Simulation summary

## ZnMg3Cu4Au (#42)
SevenNet-l3i5 (machine-learned potential) results
bulk modulus K: 86 GPa